Calculated properties

| compound | system | method | remark | phonon frequency f_50 at 50% of the accumulated κ$_{ph}$ [THz] | phonon mean free path Λ corresponding to a normalized cumulative thermal conductivity of 50% [nm] |
|---|---|---|---|---|---|
| 3C-SiC | point defect La$_\text{Si}$, RTA solution at 300 K, charge-neutral centers with 1 unpaired electron, N$_{def}$ = 1×10^20 cm^-3 | r2SCAN + T-matrix and Boltzmann transport | this method missed its lab check; leaves out scattering by the defect's spin or reorientation; may not be converged in the phonon mesh | 6.3 | 88 |
| rocksalt MgO | point defect Cl$_\text{O}$, q = +1, defect density 1×10²⁰ cm⁻³, RTA at 300 K, without phonon-carrier scattering | PBEsol (partly with r2SCAN force constants) + T-matrix and Boltzmann transport | the same calculation in r2SCAN missed its lab check on dopants that give free carriers; the defect's scattering is probably a little low | 5.5 | 37 |